Within SevenNet-l3i5 (machine-learned potential), ruthenium oxide in #136 (-1.5% biaxial strain parallel to (110)) is found to have a total energy per atom referenced to zero strain of 8.720 meV per atom and an average in-plane stress (σ$_{xx}$ + σ$_{yy}$)/2 (tensile > 0) of -8.738 GPa.

Within r2SCAN meta-GGA, In$_2$GaP$_3$ in #119 (-1.5% biaxial strain parallel to (001)) is found to have a total energy per atom referenced to zero strain of 3.789 meV per atom and an average in-plane stress (σ$_{xx}$ + σ$_{yy}$)/2 (tensile > 0) of -1.703 GPa.

InGaAlN$_3$ in #8 (+1.6% biaxial strain in (010), no Poisson relaxation) was studied in DFT (PBEsol), where its total energy per atom referenced to zero strain equals 7.470 meV per atom and its average in-plane stress (σ$_{xx}$ + σ$_{yy}$)/2 (tensile > 0) equals 6.397 GPa.

Hg$_3$ZnSe$_4$ in #160 (+2% biaxial strain parallel to (11$\bar{2}$0)) was studied in r2SCAN meta-GGA, where its total energy per atom referenced to zero strain equals 5.604 meV per atom and its average in-plane stress (σ$_{xx}$ + σ$_{yy}$)/2 (tensile > 0) equals 1.615 GPa.

tetragonal platinum monosulfide (uniaxially strained by -1% along [100]) was studied in DFT-LDA, where its total energy per atom referenced to zero strain equals 0.833 meV per atom and its uniaxial tensile stress (negative in compression) equals -1.525 GPa.

In$_5$PAs$_4$ in #119 (+1.2% biaxial strain parallel to (001)) was studied in SOGGA11, where its total energy per atom referenced to zero strain equals 1.141 meV per atom and its average in-plane stress (σ$_{xx}$ + σ$_{yy}$)/2 (tensile > 0) equals 0.604 GPa.

Within r2SCAN+D3(BJ)-ATM, Ca$_2$In$_2$S$_5$ in #164 (+1.6% biaxial strain in (0001), no Poisson relaxation) is found to have a total energy per atom referenced to zero strain of 4.597 meV per atom and an average in-plane stress (σ$_{xx}$ + σ$_{yy}$)/2 (tensile > 0) of 1.784 GPa.

Within DFT-LDA, TiPtSi in #216 (+3% biaxial strain in (110), no Poisson relaxation) is found to have a total energy per atom referenced to zero strain of 35.02 meV per atom and an average in-plane stress (σ$_{xx}$ + σ$_{yy}$)/2 (tensile > 0) of 11.21 GPa.